Computed values

| compound | symmetry | functional | result |
|---|---|---|---|
| Ba2SmInTe5 | Cmc21 | r²SCAN+rVV10 | nearest neighbours (In–Te) 2.74 Å; nearest neighbours (Sm–Te) 3.03 Å; nearest neighbours (Ba–Te) 3.47 Å |
| Ag<sub>2</sub>CuCa<sub>5</sub> | Pbam, orthorhombic | r²SCAN | volume 29.2 Å³ per atom |